Simulation summary

the reaction Mo((CH3)3CN)2Cl2* + O* → Mo(CH3C(CH2)(CH3)N)((CH3)3CN)Cl2* + OH* on Mo(110) was studied in r²SCAN+rVV10//rev-vdW-DF2 (remark: the same calculation in rev-vdW-DF2 missed its lab check), where its ΔE‡ from the separately adsorbed reactants equals 1.27 eV.
Within a collision-limit estimate on CCSD(T)//PBE0-D3(BJ), the gas-phase reaction MoCpEt(CO)3 → MoCpEt(CO)2 + CO (remark: not checked against measurements) is found to have an upper-limit estimate of log10(k$_∞$ / s⁻¹) at T = 200 °C of 7.8, an upper-limit estimate of log10(k$_∞$ / s⁻¹) at T = 300 °C of 9.6 and an upper-limit estimate of log10(k$_∞$ / s⁻¹) at T = 400 °C of 10.8.
F at an interstitial site in amorphous In-Ga-Zn oxide (In:Ga:Zn = 5:1:6 at. ratio) (fluoride bridging three Zn atoms when the charge is -1, Zn–F bonds 1.95 Å, 2.05 Å and 2.12 Å long, E$_F$ at the conduction band bottom, F chemical potential taken from ½F$_2$) was studied in DD-PBE0 (remark: a learned potential made the glass; not checked against measurements; one site in one model), where its E$_{form}$, charge state -1 equals -3.49 eV.
Within PBEsol on HSE06 geometries, substitutional C on the O site in monoclinic zirconium(IV) oxide in P2$_1$/c (charge +1, spin 1/2, on the O site with 3 Zr at a mean 2.09 Å, about C1 symmetry, nucleus: Zr with 7 O at 2.04 to 2.31 Å, 3.22 Å from the atom with the most spin) (remark: this charge is never the stable one; the isotropic part lacks core polarization) is found to have a b(⁹¹Zr) (axial hf coupling, A∥ = a + 2b) of -1.85 MHz.